First-principles data

At the rev-vdW-DF2 level, an ordered monolayer of the thiol C12H26S (R-SH → RS* + ½ H2, R = dodecyl) on bare Cu(100) (3.94 molecules per nm², 1 per cell) (remark: without the metal adatoms that real thiolates bind) shows a number of gauche defects in the chains of 0 per cell, a mean count of surface attachment bonds of 4 per molecule and an average length of the bonds between the molecule's sulfur and surface copper of 2.39 Å.
According to rev-vdW-DF2, an ordered monolayer of the phosphonic acid C18H39O3P (R-PO(OH)2 → RPO3H* + H*, R = octadecyl, H* on a surface anion) on bare (-111)-oriented monoclinic HfO₂ surface (2.29 molecules per nm², 1 per cell) (remark: protons moved, so the layer isn't quite the equation's product) has a number of gauche defects in the chains of 0 per cell, a mean count of surface attachment bonds of 3 per molecule and an average length of the bonds between the molecule's oxygen and surface hafnium of 2.16 Å.
According to rev-vdW-DF2, an ordered monolayer of the thiol C12H26S (R-SH → RS* + ½ H2, R = dodecyl) on clean ruthenium (0001) surface (4.54 molecules per nm², 2 per cell) has a number of gauche defects in the chains of 0 per cell, a mean count of surface attachment bonds of 3 per molecule and an average length of the bonds between the molecule's sulfur and surface ruthenium of 2.45 Å.
At the rev-vdW-DF2 level, an ordered monolayer of the carboxylic acid C13H26O2 (R-COOH → RCOO* + ½ H2, R = dodecyl) on bare W(110) (4.72 molecules per nm², 1 per cell) shows a number of gauche defects in the chains of 0 per cell, a mean count of surface attachment bonds of 2 per molecule and an average length of the bonds between the molecule's oxygen and surface tungsten of 2.10 Å.
At the rev-vdW-DF2 level, an ordered monolayer of the silanetriol C12H28O3Si (O-H* + R-Si(OH)3 → O-Si(OH)2R* + H2O, R = dodecyl) on OH-terminated α-Al₂O₃(0001) with a bridging OH density of 15.3 nm⁻² (3.41 molecules per nm², 2 per cell) (remark: the silanes aren't cross-linked) shows a number of gauche defects in the chains of 0 per cell, a mean count of surface attachment bonds of 1 per molecule and an average length of the bonds between the molecule's silicon and surface oxygen of 1.67 Å.
According to rev-vdW-DF2, an ordered monolayer of the alcohol C4H10O (R-OH → RO* + ½ H2, R = butyl) on bare Co(0001) (4.76 molecules per nm², 1 per cell) has a number of gauche defects in the chains of 0 per cell, a mean count of surface attachment bonds of 3 per molecule and an average length of the bonds between the molecule's oxygen and surface cobalt of 1.99 Å.
According to rev-vdW-DF2, an ordered monolayer of the thiol C18H38S (R-SH → RS* + ½ H2, R = octadecyl) on clean TiN(100) surface (3.2 molecules per nm², 2 per cell) has a number of gauche defects in the chains of 0 per cell, a mean count of surface attachment bonds of 2 per molecule and an average length of the bonds between the molecule's sulfur and surface titanium of 2.63 Å.
At the rev-vdW-DF2 level, an ordered monolayer of the phosphonic acid C4H11O3P (R-PO(OH)2 → RPO3H* + H*, R = butyl, H* on a surface anion) on bare (001)-oriented monoclinic WO₃ surface (1.84 molecules per nm², 1 per cell) (remark: protons moved, so the layer isn't quite the equation's product) shows a number of gauche defects in the chains of 0 per cell, a mean count of surface attachment bonds of 1 per molecule and a distance from the adsorbed molecule's O to the surface W it is bonded to of 2.13 Å.
According to rev-vdW-DF2, an ordered monolayer of the thiol C12H26S (R-SH → RS* + H*, R = dodecyl, H* on a surface anion) on bare AlN(10-10) (4.32 molecules per nm², 2 per cell) has a number of gauche defects in the chains of 0 per cell, a mean count of surface attachment bonds of 1.5 per molecule and an average length of the bonds between the molecule's sulfur and surface aluminum of 2.40 Å.
At the rev-vdW-DF2 level, an ordered monolayer of the phosphonic acid C4H11O3P (R-PO(OH)2 → RPO3* + H2, R = butyl) on clean molybdenum (110) surface (4.09 molecules per nm², 2 per cell) shows a number of gauche defects in the chains of 0 per cell, a mean count of surface attachment bonds of 3.5 per molecule and an average length of the bonds between the molecule's oxygen and surface molybdenum of 2.13 Å.
According to rev-vdW-DF2, an ordered monolayer of the thiol C11H24OS (R-SH → RS* + H*, R = 11-hydroxyundecyl, H* on a surface anion) on bare anatase TiO2(101) (5.17 molecules per nm², 2 per cell) (remark: protons moved, so the layer isn't quite the equation's product) has a number of gauche defects in the chains of 0 per cell, a mean count of surface attachment bonds of 1 per molecule and an average length of the bonds between the molecule's sulfur and surface titanium of 2.60 Å.
At the rev-vdW-DF2 level, an ordered monolayer of the thiol C12H26S (R-SH → RS* + ½ H2, R = dodecyl) on clean rhodium (111) surface (5.36 molecules per nm², 1 per cell) shows a number of gauche defects in the chains of 0 per cell, a mean count of surface attachment bonds of 3 per molecule and an average length of the bonds between the molecule's sulfur and surface rhodium of 2.45 Å.
According to rev-vdW-DF2, an ordered monolayer of the carboxylic acid C13H23F3O2 (R-COOH → RCOO* + H*, R = 12,12,12-trifluorododecyl, H* on a surface anion) on bare Cu2O(111) (3.23 molecules per nm², 1 per cell) (remark: a non-stoichiometric surface may be more stable; protons moved, so the layer isn't quite the equation's product; includes a rearrangement of the surface) has a number of gauche defects in the chains of 0 per cell, a mean count of surface attachment bonds of 1 per molecule and a distance from the adsorbed molecule's O to the surface Cu it is bonded to of 1.86 Å.
At the rev-vdW-DF2 level, an ordered monolayer of the thiol C8H18S (R-SH → RS* + ½ H2, R = octyl) on clean gold (111) surface (3.92 molecules per nm², 2 per cell) (remark: without the metal adatoms that real thiolates bind; without the herringbone reconstruction) shows a number of gauche defects in the chains of 0 per cell, a mean count of surface attachment bonds of 2 per molecule and an average length of the bonds between the molecule's sulfur and surface gold of 2.48 Å.
At the rev-vdW-DF2 level, an ordered monolayer of the silanetriol C12H25F3O3Si (O-H* + R-Si(OH)3 → O-Si(OH)2R* + H2O, R = 12,12,12-trifluorododecyl) on α-quartz SiO₂(0001) slab with a geminal hydroxyl coverage of 9.7 OH/nm² (4.87 molecules per nm², 1 per cell) (remark: the silanes aren't cross-linked; includes a rearrangement of the surface) shows a number of gauche defects in the chains of 0 per cell, a mean count of surface attachment bonds of 1 per molecule and a distance from the adsorbed molecule's Si to the surface O it is bonded to of 1.64 Å.
According to rev-vdW-DF2, an ordered monolayer of the thiol C8H18S (R-SH → RS* + H*, R = octyl, H* on a surface anion) on bare wurtzite ZnO(10-10) (2.98 molecules per nm², 1 per cell) has a number of gauche defects in the chains of 0 per cell, a mean count of surface attachment bonds of 2 per molecule and an average length of the bonds between the molecule's sulfur and surface zinc of 2.42 Å.